Calculated properties

Crystal & Space group & Functional & Result \\
\hline
Ag2BeSiS4 & I-4, No. 82 & DD-PBE0 & calculated band gap 3.48 eV \\
PbSnHfBa3O9 & P3m1, No. 156 & BLYP & enthalpy of formation -2.53 eV/atom \\